Formula, Space group, Theory, Volume [A^3/atom]
Sc2CuSeS3, "R-3m, no. 166", DFT-r2SCAN, 21
InCuRhTi, "F-43m, no. 216", DFT-r2SCAN, 15
Al5Pd4Ru, "P4/mmm, no. 123", DFT-r2SCAN, 14
CuNiZr, "Cmcm, no. 63", DFT-r2SCAN, 15
HfRhSr2O6, "C2/m, no. 12", DFT-r2SCAN, 13
AlInPd14, "P4/mmm, no. 123", DFT-r2SCAN, 15
PtPd2Te6, "C2/m, no. 12", r²SCAN+rVV10, 27
Fe2ICl6, "C2/c, no. 15", r²SCAN+U+rVV10, 31
GaZnNi, "P42/mmc, no. 131", DFT-r2SCAN, 15
SrCa3F8, Pm-3m, DFT-r2SCAN, 14
Ba6TeS5, C2/m, r²SCAN+rVV10, 34
MnZnNa2O4, "P2/m, no. 10", r²SCAN+U, 10